HSE06 on r²SCAN geometries predicts that an In atom (bonded to 6 O; 3.92 Å from the defect) at an O vacancy (charge 0; the missing O was bonded to 3 In and 1 Zn; nearest metals In at 1.8 Å, In at 2.1 Å, Zn at 2.4 Å, In at 2.4 Å and Ga at 2.9 Å) in amorphous In-Ga-Zn oxide (In:Ga:Zn = 3:1:1) (remark: such values missed their lab check, which had only other elements; a learned potential made the glass) has a ¹¹⁵In quadrupolar coupling constant C_Q of 115 MHz.

LAK on r²SCAN geometries gives an In atom (bonded to 5 O; 3.67 Å from the defect) at interstitial H (charge +1; as a hydroxyl; nearest metals Ga at 2.5 Å, In at 2.7 Å, Zn at 2.7 Å, Zn at 2.7 Å and Zn at 2.9 Å) in amorphous indium gallium zinc oxide with an atomic ratio of In:Ga:Zn = 1:1:2 (remark: such values missed their lab check, which had only other elements; a learned potential made the glass) a ¹¹⁵In quadrupolar coupling constant C_Q of -131 MHz.